Sn3ZnO4 (space group #25), Pmm2 site ordering, fraction of unlike pairs = 45% / r²SCAN+D3(BJ)-ATM / E − E(Pmm2 order, 35% unlike pairs) 0.000 meV/atom